compound & case & method & remark & result \\
\hline
In-Zn-O in the amorphous phase (In:Zn at. ratio 1:5) & 60 Zn atoms, pristine, quenched model 6 & r2SCAN & such values missed their lab check; a learned potential made the glass & ⁶⁷Zn C_Q magnitude averaged over all sites 20.7 MHz; site-averaged magnitude of the ⁶⁷Zn NMR quadrupolar coupling C_Q (5 sites with 3 O in the first coordination shell) 50.6 MHz; site-averaged magnitude of the ⁶⁷Zn NMR quadrupolar coupling C_Q (50 sites with 4 O in the first coordination shell) 18.5 MHz; site-averaged magnitude of the ⁶⁷Zn NMR quadrupolar coupling C_Q (5 sites with 5 O in the first coordination shell) 13.3 MHz \\
amorphous phase of InGaZnO4 (3 K/ps quench) & no defects & r2SCAN with semicore states & such values missed their lab check; a learned potential made the glass & mean size of the quadrupole coupling C_Q of ⁶⁷Zn, highest of 8 quenched samples 25.0 MHz; 1σ scatter of the mean absolute C_Q = e²qQ/h of ⁶⁷Zn over 8 quenched samples 1.1 MHz; average magnitude of the ⁷¹Ga quadrupole coupling constant C_Q, mean of 8 quenched samples 17.3 MHz; mean size of the quadrupole coupling C_Q of ⁷¹Ga, lowest of 8 quenched samples 15.9 MHz; gallium-71 mean absolute C_Q (max of 8 quenched samples) 19.1 MHz; 1σ configurational spread of the mean ⁷¹Ga quadrupole coupling magnitude C_Q among 8 quenched configurations 1.0 MHz \\